DFT results

At the DFT-HSE06 level, the (110) surface of Ir4Rh5Ni (space group P4/mmm) (7.6 Å film) shows an electronic DOS in a window of about ±0.2 eV centered on the Fermi energy of 0.638 states/eV per atom, a spin polarisation near the Fermi level of -14.73 % and a largest single-site spin moment (m_max) of 1.357 μB.
At the DFT-PBEsol level, the (110) surface of Heusler MnFe2Al (space group Fm-3m) (4.0 Å film) (remark: not the ground state) shows an electronic DOS in a window of about ±0.2 eV centered on the Fermi energy of 1.362 states/eV per atom, a spin polarisation near the Fermi level of 10.01 % and a largest single-site spin moment (m_max) of 1.569 μB.
At the HSE03 level, a (110)-oriented slab of Y3Pt2Ni (film thickness ~12 Å, {110}-oriented with respect to the parent cubic axes, Ir in place of the outermost Pt) shows an electronic DOS in a window of about ±0.2 eV centered on the Fermi energy of 0.585 states/eV per atom.
According to HISS, the (001) Ni8Al surface (space group I4/mmm) (3.5 Å thick film) (remark: doubtful: the cells may be in different spin or electronic states, so their differences needn't come from the stated change) has an electronic DOS in a window of about ±0.2 eV centered on the Fermi energy of 0.211 states/eV per atom, a spin polarisation near the Fermi level of -5.38 % and a largest single-site spin moment (m_max) of 0.961 μB.